DFT results

According to HSE12s, rhombohedral BeZn$_4$SSe$_4$ [R3m] has a volume of 21.3 Å³/atom.

At the r²SCAN level, tetragonal Cu$_2$HgSnS$_4$ [I$\bar{4}$2m] (uniaxially strained by -0.8% along [100]) shows a volume of 21.3 Å³/atom.